DFT results

compound	space group	functional	remark	volume [Å^3/atom]
In2SbP	P-4m2, #115	PBEsol	-	30
Ba3ScO	Pm-3m	MACE-MPA-0 (machine-learned potential)	-	35
Mn2Fe5Co intermetallic	R3m, #160	PET-OMat-S (machine-learned potential)	-	10
Ga6PSb3As2	C2, #5	PET-OMat-S (machine-learned potential)	-	26
Hf2Zr3TiIn2 intermetallic	Fmmm, #69	PET-OMat-S (machine-learned potential)	-	21
Sc3RhAu2 intermetallic	P4/mmm, #123	PET-OMat-S (machine-learned potential)	-	19
Y4SnSbSeS	P2/m, #10	LDA	-	25
CdIn2SnAs2P2	Fmm2, #42	PBEsol	-	27
Hf3Ti2In3	P63/mcm	PET-OMat-S (machine-learned potential)	-	21
Cu5In	Cmmm	PET-OMAD-S (machine-learned potential)	-	13
PbGe3Sn8S8Te2Se2	Cm, #8	r2SCAN	-	27
Ta3NbPt8	Immm	PET-OMat-S (machine-learned potential)	-	16
Sr4SSe3	Cmmm, #65	r2SCAN	-	30
CuAgN2C2O2	P-1, #2	vdW-DF	-	16
PbCdSnTe3 (lead cadmium tin telluride)	Imm2, #44	PBEsol	-	30
Ti5Ru6Sb (titanium ruthenium antimonide)	Immm, #71	r2SCAN	-	15
ZrRuNiIn intermetallic	F-43m, #216	PBEsol	-	16
WCo5Pt6	Cmmm	r2SCAN	-	14
Sc4CuAu3Ga4 intermetallic	Pm, #6	PBEsol	-	17
Ba5Mg4Ga intermetallic	P4/mmm, #123	PET-OMAD-S (machine-learned potential)	-	38
SnIrPtO6	Cm	LDA	doubtful	12
WC-type MoC	-	r2SCAN	-	10
La3YPtCu3 intermetallic	Pmm2, #25	r2SCAN	-	24
HfIrCoIn intermetallic	F-43m, #216	PBEsol	-	16
Ta2MoCN2	Pm, #6	r2SCAN	-	11
Fr2HgF2Cl2	I4/mmm, #139	r2SCAN	-	29
Cu2SiS3	Cmc21	r2SCAN	-	17
Mg4SeO3	Pm-3m, #221	HSE06	-	12
TiPtAl5 intermetallic	P4/mmm, #123	HSE06	-	16
In3GaSb2As2	Amm2, #38	HISS+SOC	-	31
TaRhCu2Ni2 intermetallic	Imm2, #44	rev-vdW-DF2	-	12
SnGeSSe3	Cm, #8	PET-MAD-S 1.6+D3(BJ) (machine-learned potential)	-	24